{"formula": "ZnInGaO4", "sg": "R3m", "case": "Ag on Ga's site, ordered model, neutral, 1e20 defects/cm³", "xc": "HSE06 (partly with r2SCAN force constants) + T-matrix and Boltzmann transport", "remark": "the same calculation in r2SCAN missed its lab check; the real, disordered material conducts heat much less well", "in-plane (⊥ c) lattice thermal conductivity at 300 K [W/m-K]": 21.7, "lattice thermal conductivity along the c axis at 300 K [W/m-K]": 15.9}